DFT results

At the PET-OMAD-S (machine-learned potential) level, Sr8Cd2In2Sn3Si (Fmm2) shows a compression modulus of 31 GPa.
At the LAK level, a neutral Al vacancy in Sc3In2Al (P4/mmm) (24-atom cell, from the pure elements) (remark: doubtful: it includes the strain energy of another functional's geometry) shows an energy of formation of 2.10 eV.
At the hybrid DFT (HSE06) level, the neutral scandium vacancy in Rh₆Sc₂B (Fm3̄m, #225) (36-site supercell) shows an electronic DOS in a window of about ±0.4 eV centered on the Fermi energy of 0.571 states/eV per atom.
According to SCAN, the neutral phosphorus vacancy (site 3 of 3) in Al₂B₂P₃Sb (R3m, #160) (32 atoms per supercell, pure elements as reference) (remark: doubtful: it includes the strain energy of another functional's geometry) has an energy of formation of 2.74 eV.
According to AM05, the (110) surface of Fe6PtPdNi2 (P4mm) (3.7 Å film) has an electronic DOS in a window of about ±0.2 eV centered on the Fermi energy of 1.073 states/eV per atom, a spin polarisation near the Fermi level of -61.70 % and a maximum spin magnetic moment on a single atom of 3.217 μ_B.
At the HSE06+D3 level, SnZrS₃Se (Pmn2₁, #31) shows a computed band gap Eg of 0.93 eV.
According to rVV10, a sodium atom occupying a titanium lattice site in ordered Zr₀.₅Ti₀.₅Te₂ (P2/m, #10) (substitution level 1/4) has a substitutional energy of 1.55 eV.
According to DFT (r2SCAN), a (112̄0)-oriented YSiO surface (R3̄m, #166) (film thickness 9.4 Å) has a computed band gap Eg of 0.00 eV.
According to DFT (LDA), Ni₂RuY₃ (P4/mmm, #123) has a computed band gap Eg of 0.00 eV.
At the DFT (r2SCAN) level, CrBaP₂O₇ (P1̄, #2) shows a maximum spin magnetic moment on a single atom of 3.303 μ_B.
According to GAM, an arsenic atom occupying a tellurium lattice site in a sheet of ordered HfS₁.₅Te₀.₅ (substitution level 1/6) (remark: doubtful: it includes the strain energy of another functional's geometry) has a substitutional energy of 0.92 eV.
At the DFT (LDA) level, a (101)-oriented PtRu₄Sc₅ surface (P4/mmm, #123) (film thickness 12.5 Å) shows an electronic DOS in a window of about ±0.2 eV centered on the Fermi energy of 0.781 states/eV per atom.
At the SevenNet-0 (machine-learned potential) level, MgLaPd2Al (P4/nmm) shows a min. optical phonon freq. at Γ (imag. as negative) of 35.02 cm-1.
At the hybrid DFT (HSE06) level, a (101̄0) slab of Ag₅Pt (~13 Å slab cut parallel to {11-20} of the hexagonal parent structure, with Hg occupying the outermost Ag sites) shows a work function Φ of 4.05 eV.
At the SevenNet-l3i5+D3(BJ) (machine-learned potential) level, ordered CsMg₀.₅Zn₀.₅TlF₄ (Amm2, #38) shows a transverse wave speed cT in a polycrystalline solid of 1.489 km s⁻¹ and a Debye characteristic temperature from elastic data of 188.5 K.
At the DFT (r2SCAN) level, a (101̄0)-oriented CuAu₂ surface (P6̄2m, #189) (film thickness 6.5 Å) shows a γ_surf of 1.13 J m-2.